Task: estimate the r²SCAN+rVV10 result for the band of the bend of OH bonded to two Al and Mo (2 modes per cell) at the reacting site after the step O-H* + O-MoF5* → (O)2MoF4* + HF (earlier: MoF6 binds at O-H and loses F as HF) on hydroxylated α-Al2O3(0001) slab bearing 15.3 bridging OH per square nanometer of surface (1.4 nm² surface cell) (remark: the product may have lower forms; less sure, as it couples to atoms that were held).
Answer: share of the named motion in the band 41 %

Q: What does r²SCAN+rVV10 give for the band of the bend of OH bonded to Si (the highest in wavenumber of 3 such; one mode per cell) at the reacting site after the step O-H* + SiMe2(NMe2)2 → O-SiMe(NMe2)2* + CH4 on alpha-cristobalite SiO2 (101) surface carrying 4.9 × 10¹⁴ single silanols/cm² (1.6 nm² surface cell) (remark: the product may have lower forms)?
A: The share of the named motion in the band is 76 %.